Computed values

PBEsol gives LuNbO4 (I41/amd) (remark: without LO-TO splitting) a highest zone-center phonon frequency of 915 cm-1.
PBE gives RbAgS (I4/mmm) a hole mass (harmonic mean over directions) of 1.396 m_e.